Calculated properties

Formula  System  Functional  Remark  Shortest bond length Si-Ni [Å]  Longest bond length Si-Ni [Å]  Bond length Si-Si [Å]  Bond length Si-Si (to the adsorbate) [Å]
clean (010)-oriented NiSi surface (Pnma convention, b shorter than a and c)  surface Si atom (bonded to 4 Ni and Si, and to Si of the adsorbate; 0.1 Å above the adsorbate-free surface's top heavy atom) beside intact adsorbed SiCl4, coverage 0.89 per nm²  r²SCAN+rVV10  the thin slab distorts; the surface is metastable, as it has a lower form; at best metastable, as a reacted form is lower  2.28  2.45  2.49  2.40